{"formula": "TiSi", "sg": "Pnma", "case": "randomly placed Si atoms on Ti sites, 6.2 per 100 lattice sites, or 12% of the Ti sites", "xc": "PBEsol", "remark": "many defects may have changed form on relaxing", "density [g/cm³]": 4.16, "volume change from the perfect crystal with as many sites (uncertain by 0.5 points or more) [%]": 0.9}
{"formula": "N-adsorbed ScAl(110) surface in the CsCl structure, 1 N atom per cell", "case": "lateral cell area of 128 Å²", "xc": "PBEsol + Boltzmann transport", "remark": "the same calculation in r2SCAN missed its lab check on pure metals; the bare face reconstructs in this cell", "diffuseness 1 - p of electron scattering (share of drift momentum lost, 0 if specular)": 0.204, "added resistivity times thickness per surface of a thick film (averaged over current directions) [μΩ cm nm]": 7.75, "added resistivity times thickness per surface of a thick film (current along [001]) [μΩ cm nm]": 7.91, "added resistivity times thickness per surface of a thick film (current along [1-10]) [μΩ cm nm]": 7.61, "diffuse-scattering cross-section per defect [Å²]": 20.4, "rise in resistivity times thickness over the clean surface's, scaled to one defect per nm² [μΩ cm nm]": 7.76}
{"formula": "CO2/MoSi2(10-11) (hexagonal phase, Si termination)", "xc": "detailed balance with unit sticking on optB88-vdW//rev-vdW-DF2", "remark": "the same calculation in rev-vdW-DF2 missed its lab check on binding energies", "log10 of the desorption rate constant in s⁻¹ (200 °C)": 10.7, "log10 of the desorption rate constant in s⁻¹ (300 °C)": 11.8, "log10 of the desorption rate constant in s⁻¹ (400 °C)": 12.5}
{"formula": "amorphous mixed oxide of indium, gallium and zinc in the atomic proportions 1:2:1", "case": "O atom (neighbours Zn at 1.90 Å (which has 4 O), In at 2.15 Å (5 O), In at 2.16 Å (6 O); 5.32 Å from the defect) at an O vacancy holding one H (charge 0; as H on metal; the missing O was bonded to 1 In and 2 Ga; nearest metals Ga at 1.9 Å, Ga at 1.9 Å, Zn at 3.0 Å, Ga at 3.1 Å and Ga at 3.2 Å)", "xc": "r2SCAN", "remark": "a learned potential made the glass; this form is never the stable one in HSE06", "net s spin on the atom (in its PAW sphere) [electrons]": 0.008, "net p spin on the atom (in its PAW sphere) [electrons]": 0.048}
{"formula": "gaseous Au(OH)", "case": "name: hydroxogold", "xc": "PBE0-D3(BJ)//ωB97X-D3(BJ)", "remark": "not checked against measurements", "vertical ionization energy [eV]": 9.82, "adiabatic ionization energy [eV]": 9.81, "vertical electron affinity [eV]": 1.53, "adiabatic electron affinity [eV]": 1.63, "anion vertical detachment energy [eV]": 1.84}
{"formula": "monoclinic ZrO2", "sg": "P21/c, monoclinic", "case": "Ar_i center", "xc": "r2SCAN", "Bader charge of the Ar atom (defect charge +2) [e]": -0.04, "Bader charge of the Ar atom (defect charge 0) [e]": -0.06, "Bader charge of the Ar atom (defect charge -1) [e]": -0.10}
{"formula": "gas-phase reaction SiI(NMe2)3 → Si(NMe2)3 + I", "xc": "a collision-limit estimate on ωB97M(2)//PBE0-D3(BJ)", "remark": "not checked against measurements", "log10 of an upper bound on the high-pressure rate constant in s⁻¹ (200 °C)": -21.2, "log10 of an upper bound on the high-pressure rate constant in s⁻¹ (300 °C)": -14.5, "log10 of an upper bound on the high-pressure rate constant in s⁻¹ (400 °C)": -9.7}
{"formula": "orthorhombic PtF6", "xc": "r²SCAN+rVV10//rev-vdW-DF2", "remark": "not checked against measurements; open d shells are described poorly without a U", "energy of formation [eV per atom]": -1.2}
{"formula": "RhSi", "sg": "Pnma, orthorhombic", "case": "V_Si–O complex, O with 2 Si and 1 Rh neighbors, incl. Si vacancy formation, μ_O from H2O with H2 as product, μ_Si from pure Si", "xc": "RPBE on rescaled r²SCAN geometries", "remark": "not checked against measurements", "solution energy (without zero-point energy) [eV]": 4.11, "solution energy (with zero-point energy from r2SCAN) [eV]": 3.88}
{"formula": "gaseous ZrF4(CO)", "case": "name: carbonyltetrafluorozirconium", "xc": "ωB97M-V//ωB97X-D3(BJ)", "remark": "not checked against measurements; probably too low, as the hole spreads too widely", "vertical ionization energy [eV]": 14.14}
{"formula": "interstitial O at the coincidence interface of Si-terminated CoSi2(111) with bcc Ta(110)", "case": "one solute atom per 1.22 nm², with Ta strained 0.5% and -1.5% to fit a 5:8 surface-cell match at 24.7° rotation", "xc": "RPBE", "remark": "the same calculation in r2SCAN missed its lab check; an idealized interface, with no sites tried inside the Ta; the conductor would break within itself first", "Rice-Wang change in the work of separation per solute atom (negative if embrittling) (solute on the CoSi2 fracture surface) [eV]": 0.90}
{"formula": "polar orthorhombic (Pca21) ZrO2 with Ba on 3.12% of the cation sites and compensating vacancies on 1.56% of the O sites", "case": "in-plane cell vectors of the polar phase's (111) plane scaled by +1% biaxial strain, own orientation of lowest energy, one special quasi-random Zr31BaO63 cell", "xc": "HSE06 on r²SCAN+rVV10 geometries", "remark": "not checked against measurements", "energy relative to the polar Pca21 film [meV per formula unit]": 0.0}